Within PBEsol+DMFT, tetragonal Mg4Mn4Si3Ge (I4mm) (+1.5% strain along the [110] axis, no transverse cell relaxation) (remark: not the ground state; doubtful: the result may owe much to the strain of another method's geometry) is found to have a highest long-lived on-site d-electron moment in the paramagnetic (PM) phase of 2.343 μB and a largest instantaneous d-shell magnetic moment of 2.846 μB.